Simulation summary

Calculations on one N2 molecule in SiO2 (amorphous) (bottleneck geometry for a single cell: centre to nearest atom of the empty glass 2.58 Å, ring composition 9 Si and 9 O, shortest guest–glass separation N···O 2.75 Å) with rev-vdW-DF2 on r2SCAN+rVV10 geometries (remark: not checked against measurements; a learned potential made the glass) yield a permeation energy barrier ΔE_perm (top of the easiest pathway through the glass, with the free gas as zero) of 0.13 eV and an energy barrier for diffusion along the easiest path through the glass (highest point minus lowest-energy site) of 0.37 eV.

Calculations on one HF molecule in organosilicate glass (SiCOH) with CH3/Si = 2/3 (Si27C18O45H54 model) (at the migration bottleneck of one glass model, centred 2.19 Å from the nearest atom before gas insertion, tightest contact 1.87 Å from guest H to host H) with r2SCAN+rVV10 (remark: not checked against measurements; the glass is a bond-switching model; a lower path may be missing) yield a permeation energy barrier ΔE_perm (top of the easiest pathway through the glass, with the free gas as zero) of -0.22 eV, an energy barrier for diffusion along the easiest path through the glass (highest point minus lowest-energy site) of 0.35 eV and a zero-point energy correction to the permeation barrier of 0.03 eV.